Simulation summary

CuNb₃O₈ (space group P1̄) was studied in DFT-PBEsol, where its bulk modulus K equals 166 GPa. Ge₂IrReS₂ (space group Pm) was studied in r2SCAN+rVV10, where its cell volume per atom equals 16.2 Å³ per atom. Within r2SCAN, at 300 K with vibrations, La₂NiIr₃ (space group R3̄m) is found to have a vibrationally corrected r²SCAN volume at room temperature of 18.47 Å³ per atom. Within DFT (r2SCAN), the (211) surface of TmMgS₂ (space group Fd3̄m) is found to have a surface formation energy of 0.67 J/m². Within Boltzmann equation in PET-MAD, on a structure that the potential relaxed and DFT didn't, BeSnP₂ (space group Pmc2₁) (temperature: 300) is found to have a κ_C/(κ_P + κ_C) at room temperature (phonon BTE, ML potential) of 0.11 %, a four-phonon scattering rate normalized to the total rate for heat-carrying phonons at room temperature (BTE with MLP force constants) of 6.3 %, a Λ at κ_cum/κ_L = 0.5 (MLP-based phonon BTE, 300 K) of 243.6 nm, a κ_ph(300 K) along a from Boltzmann transport with a machine-learned force field of 50.35 W/(m·K), a lattice contribution to the thermal conductivity along b at room temperature (Boltzmann transport, ML interatomic potential) of 26.08 W/(m·K) and a MLIP-based BTE lattice thermal conductivity along c at room temperature of 26.96 W/(m·K). Within DFT (r2SCAN), ScMnPd₂ (space group P4/mmm) is found to have a bulk modulus K of 122 GPa. The (11-20) surface of MgAl3 (space group P3m1) was studied in DFT (r2SCAN), where its surface formation energy equals 0.81 J/m². Within hybrid DFT (HSE06), AlB₃O₆ (aluminum metaborate) (space group P6₃/m) is found to have a calculated minimum direct band gap of 8.21 eV. Within r2SCAN+rVV10, Pt₃Tl₂Sb (space group P6/mmm) is found to have a D_calc of 14.18 g/cm3, a decomposition energy (negative if stable) of 241 meV atom⁻¹, an energy of cohesion of 4.33 eV/atom and an electronic DOS g(E_F) of 0.75 per eV per atom. BeSiN₂ (beryllium silicon nitride) (space group Pmc2₁) was studied in an optimally tuned hybrid (PBE-based), where its calculated lowest direct band gap minus fundamental band gap from the optimally tuned hybrid equals 0.61 eV, its tuned fraction of short-range exact exchange equals 29.6 % and its Wannier function spread (tuning orbital) equals 1.22 Å². Experimentally, LaH2 (Fm-3m) has a formation enthalpy of -48.3 kcal/mol (298 K). fluorite-type lanthanum dihydride was studied in DFT (r2SCAN), where its E_f equals -0.74 eV/atom. Within DD-r2SCANH with spin-orbit coupling, PbTi₂SnO₆ (space group R3m) is found to have an E_g^dir − E_g (DD-r2SCANH) of 0.13 eV. Within DFT (r2SCAN), Os₂TiAl (space group P4/mmm) is found to have a cell volume per atom of 14.1 Å³ per atom. CaMg₄PdCd (space group Cmcm) was studied in DFT (r2SCAN), where its cell volume per atom equals 22.2 Å³ per atom. Within DFT (r2SCAN), LiCaCuSiS₄ (space group Pc) is found to have an E_f of -1.25 eV/atom. ZnPbP₈ (space group P4/nmm) (temperature: 300) was studied in DFT (r2SCAN), where its r2SCAN Boltzmann-transport lattice thermal conductivity κ_l along the best-conducting direction at room temperature equals 4.76 W/(m·K), its average LTC at room temperature excluding isotope scattering, from r2SCAN Boltzmann transport calculations equals 3.95 W/(m·K), its four-phonon contribution to the total scattering rate of heat-carrying phonons at room temperature (BTE, r2SCAN) equals 7.4 %, its thermal-conductivity-weighted median phonon mean free path at room temperature from r2SCAN BTE calculations equals 19.0 nm, its κ_L along a at room temperature (BTE, r2SCAN) equals 4.76 W/(m·K) and its b-axis lattice thermal conductivity at room temperature from the Boltzmann transport equation with r2SCAN equals 4.76 W/(m·K).